Calculated properties

With r2SCAN, we obtain for a substitutional Sn impurity at the Zr site in monoclinic ZrO2 (space group P2_1/c) (electrically neutral) a Sn off-centering distance d_off of 0.07 Å.
With r2SCAN, we obtain for a substitutional Sn impurity at the Ga site in ZnInGaO4 (space group R3m) (ordered structure, +1 charge state) a Sn off-centering distance d_off of 0.01 Å.
Calculations on a substitutional Sn impurity at the P site in zinc blende BP (q = -1) with r2SCAN yield a Sn off-centering distance d_off of 0.00 Å.
With r2SCAN, we obtain for a substitutional Sn impurity at the Mg site in MgO (space group Fm-3m) (electrically neutral) a Sn off-centering distance d_off of 0.00 Å.
With r2SCAN, we obtain for a substitutional Sn impurity at the P site in ZB InP (q = -1) a Sn off-centering distance d_off of 0.01 Å.
With r2SCAN, we obtain for a substitutional Sn impurity at the In site in cubic In2O3 (S6 site of the In sublattice, net charge +1) a Sn off-centering distance d_off of 0.00 Å.
With r2SCAN, we obtain for a substitutional Sn impurity at the Zn site in zinc blende ZnSe (q = +2) a Sn off-centering distance d_off of 0.00 Å.
Calculations on a substitutional Sn impurity at the C site in 3C-SiC (electrically neutral) with r2SCAN yield a Sn off-centering distance d_off of 0.00 Å.